DFT results

Calculations on MoTaS4 (Pmmn) with rVV10 yield a bulk modulus B0 of 56 GPa.
With MACE-MPA-0 (machine-learned potential), we obtain for Sn9Si7 (P3m1) (+1.5% biaxial strain in the (0001) plane) an energy difference ΔE with respect to the unstrained lattice of 3.370 meV/atom and an average in-plane stress (σxx + σyy)/2 (tensile > 0) of 1.249 GPa.
With r²SCAN, we obtain for CeRuAsO (No. 129) a net magnetic moment μ of 0.20 Bohr magnetons per atom.
With r²SCAN, we obtain for PtPdAgGa (No. 99) an a of 2.907 Å, a lattice parameter c of 7.239 Å, a mass density of 13.01 g cm⁻³ and an average nearest-neighbor distance ⟨dNN⟩ of 2.664 Å.